Computed values

PBEsol on HSE06 geometries gives a boron-site vacancy in boron nitride (space group F-43m, cubic) (charge -1, spin 1, about Cs symmetry, nucleus: B with 4 N at 1.52 to 1.59 Å, 1.52 Å from the atom with the most spin, mean of 4 alike) (remark: not a gapped ground state in this method) an isotropic hyperfine parameter a for ¹¹B of -5.43 MHz, a dipolar hyperfine coupling T of ¹¹B (A∥ = a_iso + 2T) of 1.16 MHz, a CQ(¹¹B) of 0.47 MHz and a N↑ − N↓ in the atom's Voronoi cell of 0.001 electrons.

hybrid DFT (HSE06) predicts that a complex of boron on the carbon site and boron on the carbon site in 4H-carborundum (4H polytype, charge -1, spin 1/2, on the quasi-cubic site of C and the quasi-cubic site of C, about Cs symmetry, nucleus: B with 4 Si at 1.92 to 1.96 Å, part of the defect and with the most spin, mean of 2 alike) (remark: in a test radical the isotropic part was over 25% off the all-electron value) has an isotropic hyperfine parameter a for ¹¹B of 21.8 MHz and a dipolar hyperfine coupling T of ¹¹B (A∥ = a_iso + 2T) of 16.8 MHz.